Relaxed structures from a DFT study of Au on B's site at the B core of the 90° Shockley partial in BAs (F-43m)

They can include metastable forms and reference structures, such as a clean host or a free molecule. Learned potentials proposed many of the starting structures, and made any amorphous part.

The defect in the dipole's cell (As288AuB287), relaxed in r2SCAN:
576
Lattice="16.5858 -16.6472 0.0114 18.557 16.6472 -0.0169 0 0 13.5337" pbc="T T T"
As 17.342 -14.207 0.008
As 13.291 -11.443 0.012
B 15.243 -10.739 0.011
As 9.282 -8.686 0.015
As 15.205 -8.656 0.011
As 21.043 -8.646 0.006
B 17.164 -7.967 0.009
As 17.179 -5.89 0.013
As 22.986 -5.912 0.006
B 24.932 -5.255 0.022
B 7.265 -5.199 0.019
B 13.26 -5.175 0.01
B 19.142 -5.201 0.009
As 24.962 -3.205 0.031
As 7.199 -3.12 0.022
As 13.336 -3.086 0.015
As 19.221 -3.128 0.012
B 3.212 -2.445 0.016
B 15.352 -2.413 0.014
B 21.194 -2.448 0.003
As 3.005 -0.349 0.04
As 15.57 -0.338 0.031
B 0.993 0.353 0.014
B 17.556 0.353 0.009
As 17.792 2.424 0.014
As 30.001 2.376 0.011
As 12.079 2.573 0.049
B 25.824 3.011 0.033
B 19.782 3.116 0.009
B 31.943 3.127 0.003
B 14.013 3.187 0.026
As 25.849 5.128 0.014
As 14.084 5.238 0.018
As 19.888 5.19 0.008
B 27.841 5.84 0.002
B 16.025 5.907 0.012
B 21.871 5.869 0.009
B 10.258 5.963 -0.002
As 10.254 7.991 0.001
As 16.055 7.967 0.009
As 21.903 7.953 0.005
B 12.194 8.647 0.019
B 23.874 8.643 0.01
B 17.994 8.658 0.004
As 12.183 10.684 0.033
As 17.974 10.729 0
As 23.857 10.736 0.001
B 14.104 11.378 -0.004
B 19.911 11.425 -0.002
As 19.834 13.502 -0.004
B 15.94 14.18 -0.012
B 26.904 -2.58 0.106
B 6.778 0.37 0.122
B 11.608 0.59 0.343
As 27.21 -0.586 0.404
B 9.98 0.578 1.114
As 29.487 -0.554 1.541
As 10.31 -3.018 1.61
As 9.339 2.555 1.563
As 14.414 -14.214 1.701
B 16.343 -13.502 1.7
As 16.243 -11.429 1.7
As 22.047 -11.398 1.683
B 12.259 -10.785 1.703
B 18.18 -10.734 1.696
As 12.238 -8.674 1.698
As 18.14 -8.661 1.698
As 23.932 -8.641 1.683
B 8.294 -7.979 1.711
B 14.213 -7.969 1.704
B 20.08 -7.959 1.697
B 25.875 -7.995 1.701
As 25.872 -5.968 1.708
As 8.294 -5.859 1.702
As 14.228 -5.874 1.708
As 20.094 -5.895 1.701
B 16.211 -5.194 1.706
B 22.043 -5.215 1.698
B 10.282 -5.135 1.658
As 4.243 -3.111 1.712
As 16.291 -3.113 1.712
As 22.109 -3.15 1.7
B 29.698 -2.579 1.693
B 24.062 -2.489 1.715
B 6.202 -2.376 1.733
B 12.389 -2.352 1.694
B 18.281 -2.425 1.703
As 18.478 -0.353 1.696
As 24.235 -0.407 1.683
B 20.481 0.341 1.671
B 33.231 0.347 1.673
B 14.703 0.368 1.739
As 14.908 2.445 1.716
As 20.743 2.409 1.693
As 3.652 2.45 1.691
B 28.875 2.981 1.699
B 16.868 3.128 1.71
B 22.78 3.072 1.693
B 5.532 3.19 1.665
B 11.189 3.321 1.707
As 28.83 5.116 1.691
As 16.968 5.199 1.703
As 22.858 5.162 1.697
As 11.21 5.323 1.705
B 24.86 5.826 1.715
B 13.148 5.944 1.707
B 18.928 5.89 1.7
B 7.366 5.978 1.651
As 24.878 7.945 1.702
As 13.161 7.979 1.71
As 18.965 7.965 1.697
B 15.091 8.66 1.7
B 20.923 8.657 1.695
As 15.072 10.714 1.697
As 20.908 10.74 1.691
B 16.992 11.418 1.69
B 22.863 11.448 1.692
As 16.916 13.486 1.682
B 18.826 14.197 1.682
As 18.618 16.289 1.679
B 27.803 -5.315 1.756
As 27.797 -3.289 1.797
As 12.741 -0.28 1.793
B 3.97 0.369 1.752
As 26.739 2.311 1.773
As 6.043 -0.271 1.886
B 26.193 0.283 1.933
As 9.876 -0.235 3.089
B 9.41 -2.301 3.306
As 32.272 -0.384 3.331
B 23.302 0.304 3.347
B 30.233 0.31 3.31
B 8.353 3.289 3.265
As 8.332 5.309 3.322
As 17.336 -14.205 3.391
B 19.248 -13.492 3.39
As 13.285 -11.45 3.392
As 19.156 -11.426 3.388
B 15.24 -10.743 3.391
B 21.075 -10.719 3.381
As 9.283 -8.695 3.398
As 15.204 -8.661 3.393
As 21.038 -8.662 3.385
B 11.252 -7.959 3.388
B 17.162 -7.969 3.391
B 22.969 -7.975 3.379
As 17.179 -5.892 3.394
As 22.97 -5.938 3.388
As 11.258 -5.84 3.376
B 24.912 -5.312 3.393
B 13.252 -5.161 3.403
B 19.139 -5.198 3.391
B 7.31 -5.123 3.396
As 24.926 -3.295 3.398
As 30.636 -3.207 3.404
As 13.31 -3.064 3.418
As 19.218 -3.128 3.392
As 7.297 -2.985 3.392
B 3.19 -2.438 3.389
B 15.34 -2.407 3.412
B 21.183 -2.444 3.388
As 21.348 -0.37 3.375
As 2.96 -0.344 3.39
B 0.986 0.355 3.374
B 17.567 0.353 3.416
As 17.802 2.425 3.399
As 23.714 2.361 3.414
As 29.969 2.383 3.371
As 12.037 2.488 3.391
As 6.475 2.56 3.38
B 13.983 3.147 3.404
B 19.792 3.114 3.389
B 31.93 3.117 3.37
As 25.844 5.121 3.432
As 14.068 5.213 3.397
As 19.895 5.192 3.388
B 27.842 5.83 3.394
B 16.015 5.893 3.393
B 21.879 5.874 3.387
B 10.252 5.979 3.385
As 10.251 8.002 3.393
As 16.047 7.956 3.39
As 21.913 7.965 3.384
B 12.194 8.643 3.405
B 17.988 8.653 3.387
B 23.89 8.665 3.387
As 12.187 10.674 3.422
As 17.969 10.724 3.382
As 23.885 10.776 3.38
B 14.099 11.386 3.395
B 19.904 11.423 3.379
As 19.823 13.498 3.371
B 15.933 14.18 3.37
B 26.824 -2.591 3.505
As 15.559 -0.334 3.452
B 11.813 0.4 3.478
B 25.814 3.004 3.475
B 6.931 0.562 3.665
As 26.514 -0.59 3.804
B 8.569 0.56 4.418
As 24.225 -0.563 4.932
As 9.19 2.527 4.941
B 33.207 0.344 5.032
B 7.37 5.962 5.034
As 18.606 16.288 5.036
As 14.395 -14.218 5.08
B 16.329 -13.506 5.082
As 16.234 -11.432 5.084
As 22.037 -11.383 5.081
B 12.284 -10.753 5.086
B 18.171 -10.734 5.081
As 12.254 -8.658 5.08
As 18.133 -8.663 5.083
As 23.936 -8.646 5.068
B 8.29 -7.981 5.087
B 14.222 -7.961 5.086
B 20.071 -7.962 5.075
B 25.872 -7.98 5.091
As 25.871 -5.951 5.098
As 8.29 -5.862 5.082
As 14.236 -5.873 5.089
As 20.083 -5.905 5.08
B 27.807 -5.301 5.124
B 16.218 -5.194 5.088
B 22.028 -5.237 5.079
B 10.272 -5.132 5.072
As 22.079 -3.189 5.08
As 4.214 -3.13 5.072
As 16.301 -3.117 5.094
As 10.287 -3.009 5.056
B 24.019 -2.575 5.075
B 29.659 -2.504 5.085
B 6.149 -2.376 5.064
B 18.289 -2.425 5.088
B 12.337 -2.348 5.134
As 18.491 -0.351 5.099
As 29.479 -0.411 5.052
As 5.787 -0.287 5.102
B 20.471 0.346 5.076
B 3.831 0.368 5.089
As 14.892 2.442 5.101
As 20.731 2.416 5.086
As 3.637 2.46 5.072
B 16.863 3.122 5.089
B 22.749 3.094 5.085
B 28.957 3.083 5.092
B 5.522 3.218 5.073
B 11.13 3.185 5.071
As 11.177 5.243 5.07
As 16.965 5.196 5.085
As 22.848 5.175 5.084
As 28.882 5.169 5.08
B 24.846 5.849 5.098
B 13.122 5.905 5.087
B 18.928 5.885 5.08
As 13.147 7.954 5.091
As 18.963 7.96 5.077
As 24.871 7.955 5.083
B 15.084 8.639 5.08
B 20.92 8.649 5.075
As 15.07 10.693 5.077
As 20.9 10.731 5.069
B 16.987 11.414 5.071
B 22.851 11.434 5.068
As 16.915 13.486 5.063
B 18.824 14.196 5.06
As 27.795 -3.271 5.158
B 14.588 0.373 5.16
As 26.988 2.346 5.162
As 12.514 -0.258 5.265
B 27.528 0.306 5.321
As 8.641 -0.267 6.418
As 7.174 -3.107 6.75
B 9.117 -2.331 6.675
As 21.426 -0.379 6.734
As 32.355 -0.376 6.742
B 23.477 0.305 6.703
B 30.412 0.305 6.715
As 23.752 2.37 6.746
B 8.342 3.259 6.668
As 8.322 5.288 6.721
As 17.329 -14.205 6.774
B 19.244 -13.493 6.775
As 13.29 -11.443 6.78
As 19.156 -11.42 6.772
B 15.243 -10.739 6.78
B 21.066 -10.679 6.757
As 9.282 -8.688 6.781
As 15.205 -8.657 6.78
As 21.038 -8.635 6.765
B 11.255 -7.968 6.769
B 17.163 -7.967 6.778
B 22.978 -7.957 6.761
As 11.267 -5.859 6.757
As 17.179 -5.89 6.782
As 22.986 -5.911 6.772
B 24.931 -5.254 6.788
B 7.253 -5.192 6.764
B 13.26 -5.175 6.782
B 19.142 -5.201 6.777
As 24.962 -3.206 6.797
As 30.64 -3.222 6.76
As 13.334 -3.087 6.79
As 19.222 -3.128 6.78
B 3.189 -2.443 6.771
B 15.351 -2.414 6.786
B 21.194 -2.448 6.771
As 2.927 -0.351 6.777
As 15.571 -0.339 6.805
B 0.952 0.35 6.763
B 6.686 0.383 6.763
B 17.557 0.352 6.782
As 17.793 2.423 6.783
As 30.001 2.375 6.779
As 6.482 2.486 6.752
As 12.07 2.563 6.799
B 25.824 3.01 6.8
B 19.782 3.115 6.777
B 31.942 3.127 6.771
B 14.006 3.182 6.783
As 25.849 5.127 6.78
As 14.079 5.232 6.78
As 19.888 5.189 6.775
B 27.842 5.839 6.768
B 16.021 5.904 6.775
B 21.87 5.868 6.775
B 10.25 5.954 6.756
As 10.251 7.985 6.763
As 16.051 7.964 6.774
As 21.901 7.952 6.77
B 12.191 8.643 6.784
B 23.871 8.642 6.772
B 17.99 8.655 6.768
As 12.181 10.681 6.799
As 17.969 10.725 6.764
As 23.851 10.735 6.762
B 14.103 11.377 6.762
B 19.904 11.421 6.761
As 19.821 13.497 6.754
B 15.939 14.179 6.755
B 26.904 -2.58 6.873
B 11.599 0.579 7.07
As 27.206 -0.587 7.168
B 9.939 0.596 7.74
As 29.488 -0.551 8.313
As 9.341 2.567 8.303
As 22.034 -11.366 8.432
As 23.936 -8.641 8.447
B 10.27 -5.13 8.421
As 10.282 -3.01 8.37
B 6.135 -2.425 8.434
As 5.831 -0.365 8.405
B 20.481 0.341 8.439
B 33.233 0.346 8.445
B 5.515 3.243 8.411
B 7.371 5.976 8.414
As 16.917 13.485 8.449
B 18.827 14.195 8.449
As 14.414 -14.215 8.471
B 16.341 -13.504 8.471
As 16.243 -11.431 8.47
B 12.259 -10.785 8.471
B 18.179 -10.733 8.467
As 12.237 -8.673 8.466
As 18.14 -8.661 8.468
B 8.289 -7.975 8.471
B 14.213 -7.97 8.473
B 20.081 -7.96 8.465
B 25.878 -7.992 8.465
As 25.874 -5.967 8.473
As 8.282 -5.855 8.457
As 14.227 -5.875 8.478
As 20.094 -5.896 8.468
B 27.805 -5.313 8.521
B 16.211 -5.195 8.475
B 22.044 -5.217 8.465
As 4.205 -3.152 8.463
As 22.11 -3.151 8.467
As 16.291 -3.114 8.482
B 29.701 -2.576 8.461
B 24.062 -2.49 8.482
B 12.369 -2.35 8.464
B 18.282 -2.427 8.472
As 18.479 -0.354 8.466
As 24.235 -0.408 8.45
B 3.876 0.353 8.456
B 14.682 0.37 8.507
As 26.74 2.311 8.54
As 14.898 2.445 8.479
As 20.742 2.408 8.46
As 3.65 2.451 8.45
B 28.875 2.98 8.468
B 16.862 3.126 8.475
B 22.779 3.072 8.46
B 11.19 3.327 8.454
As 28.83 5.116 8.459
As 16.963 5.196 8.468
As 22.856 5.161 8.463
As 11.213 5.329 8.464
B 24.859 5.825 8.481
B 13.149 5.946 8.468
B 18.923 5.885 8.465
As 24.874 7.943 8.465
As 13.162 7.981 8.474
As 18.959 7.958 8.462
B 20.914 8.646 8.46
B 15.092 8.661 8.465
As 15.072 10.715 8.463
As 20.893 10.723 8.455
B 16.992 11.418 8.456
B 22.84 11.42 8.454
As 18.619 16.287 8.452
As 27.799 -3.287 8.563
As 12.703 -0.274 8.552
B 26.192 0.283 8.699
As 9.788 -0.251 9.815
B 8.405 3.33 10.034
B 22.972 -7.978 10.146
As 11.251 -5.836 10.139
As 7.249 -3.004 10.145
B 9.366 -2.318 10.077
As 21.349 -0.371 10.142
As 32.282 -0.383 10.105
B 23.302 0.304 10.113
B 30.242 0.31 10.081
As 29.971 2.383 10.14
As 6.504 2.702 10.083
B 31.932 3.116 10.139
As 8.369 5.341 10.089
As 17.968 10.723 10.149
As 23.872 10.759 10.143
B 19.903 11.416 10.147
As 19.825 13.493 10.141
B 15.94 14.183 10.139
As 17.344 -14.211 10.161
B 19.258 -13.504 10.157
As 13.286 -11.45 10.16
As 19.162 -11.433 10.157
B 15.241 -10.745 10.16
B 21.079 -10.719 10.15
As 9.279 -8.689 10.162
As 15.205 -8.662 10.161
As 21.041 -8.663 10.155
B 11.248 -7.956 10.153
B 17.164 -7.971 10.16
As 17.18 -5.894 10.162
As 22.972 -5.94 10.155
B 24.914 -5.312 10.159
B 13.247 -5.159 10.169
B 19.141 -5.202 10.16
B 7.291 -5.136 10.151
As 24.927 -3.295 10.165
As 30.642 -3.203 10.172
As 13.301 -3.06 10.183
As 19.22 -3.131 10.16
B 3.197 -2.456 10.158
B 15.334 -2.406 10.178
B 21.184 -2.445 10.155
As 2.985 -0.36 10.162
As 15.545 -0.332 10.217
B 1.005 0.348 10.152
B 11.781 0.436 10.234
B 17.559 0.353 10.182
As 17.796 2.424 10.165
As 23.714 2.361 10.181
As 12.025 2.514 10.155
B 25.814 3.004 10.242
B 19.788 3.112 10.156
B 13.982 3.153 10.168
As 25.843 5.123 10.198
As 14.067 5.22 10.162
As 19.891 5.189 10.155
B 27.84 5.833 10.16
B 16.015 5.894 10.159
B 21.875 5.869 10.153
B 10.279 6.01 10.15
As 10.266 8.022 10.158
As 16.047 7.958 10.156
As 21.907 7.958 10.15
B 12.206 8.658 10.171
B 17.987 8.651 10.154
B 23.883 8.655 10.153
As 12.194 10.683 10.188
B 14.106 11.392 10.162
B 26.825 -2.592 10.271
Au 7.217 0.363 10.26
As 26.516 -0.59 10.571
B 8.882 0.645 11.512
As 24.225 -0.563 11.698
As 9.261 2.616 11.748
As 14.401 -14.219 11.849
B 18.177 -10.74 11.849
As 12.252 -8.656 11.845
As 23.941 -8.644 11.836
B 20.076 -7.97 11.847
As 8.282 -5.857 11.847
B 22.03 -5.239 11.846
B 10.266 -5.133 11.838
As 22.079 -3.191 11.847
As 10.279 -3.012 11.821
B 24.02 -2.575 11.841
As 29.481 -0.41 11.818
B 20.47 0.346 11.841
B 33.225 0.345 11.807
As 3.672 2.441 11.83
B 5.551 3.209 11.828
As 28.881 5.171 11.847
As 11.204 5.285 11.843
B 18.925 5.882 11.848
B 7.384 5.964 11.803
As 18.959 7.955 11.845
B 15.092 8.649 11.849
B 20.915 8.64 11.844
As 15.076 10.7 11.845
As 20.894 10.718 11.838
B 16.993 11.418 11.84
B 22.842 11.407 11.836
As 16.923 13.49 11.833
B 18.837 14.196 11.833
As 18.634 16.288 11.817
B 16.336 -13.51 11.851
As 16.239 -11.435 11.852
As 22.05 -11.387 11.852
B 12.284 -10.751 11.852
As 18.137 -8.668 11.851
B 8.287 -7.977 11.855
B 14.221 -7.961 11.851
B 25.878 -7.976 11.859
As 14.235 -5.873 11.853
As 20.085 -5.911 11.85
As 25.874 -5.948 11.866
B 27.81 -5.299 11.891
B 16.217 -5.193 11.853
As 27.797 -3.27 11.925
As 4.205 -3.17 11.852
As 16.301 -3.116 11.858
B 6.142 -2.469 11.889
B 29.66 -2.503 11.852
B 18.289 -2.425 11.853
B 12.325 -2.343 11.895
As 18.49 -0.351 11.863
B 3.898 0.345 11.862
B 14.569 0.377 11.922
As 26.988 2.346 11.928
As 14.884 2.444 11.869
As 20.729 2.416 11.852
B 16.858 3.122 11.856
B 22.748 3.094 11.851
B 28.957 3.085 11.859
B 11.178 3.246 11.857
As 16.962 5.196 11.852
As 22.846 5.175 11.851
B 24.845 5.85 11.866
B 13.141 5.928 11.857
As 13.158 7.97 11.859
As 24.869 7.955 11.85
As 12.477 -0.25 12.032
As 5.819 -0.438 12.066
B 27.53 0.307 12.086
As 8.734 -0.273 13.341
B 19.261 -13.506 13.534
As 19.165 -11.43 13.538
B 21.078 -10.698 13.537
B 11.255 -7.968 13.535
B 22.979 -7.958 13.529
As 11.268 -5.86 13.521
As 30.641 -3.221 13.527
B 9.148 -2.346 13.462
As 21.426 -0.379 13.499
As 32.356 -0.376 13.507
B 23.478 0.305 13.469
B 30.413 0.305 13.479
As 23.752 2.37 13.512
As 6.515 2.469 13.518
B 8.362 3.275 13.463
As 8.329 5.3 13.499
